monoclinic ordered YSi₀.₅Ge₀.₅ (C2/m), superlattice with 4/4 periodicity
functional: r²SCAN
average distance from Si to its 2 nearest neighbors: 2.507 Å
average distance from Ge to its 2 nearest neighbors: 2.671 Å

tetragonal Cr₂Mn₃In intermetallic (P4/mmm)
functional: HSE
calculated Eg: 0.00 eV

chalcopyrite copper aluminium ditelluride
functional: HSE
harmonic mean of the directional hole effective masses: 0.337 m_e

tetragonal cesium barium antimonide CsBaSb (P4/nmm)
functional: PET-OMAD-S (machine-learned potential)
cell volume per atom: 50.7 Å³/atom

hexagonal Cr₃Sn intermetallic (P6₃/mmc)
functional: RPA@r2SCAN
formation energy from the elements: 0.20 eV/atom

tetragonal erbium iridium silicide ErIrSi₃ (I4mm)
functional: MACE-MPA-0 (machine-learned potential)
formation energy from the elements: -0.76 eV/atom

tetragonal cesium copper iodide Cs₃Cu₂I (P4/mmm)
functional: HSE
calculated Eg: 0.00 eV

cubic UNi₄Sn intermetallic (F4̄3m)
functional: HSE
remark: doubtful: it includes the strain energy of another functional's geometry
formation energy from the elements: -0.16 eV/atom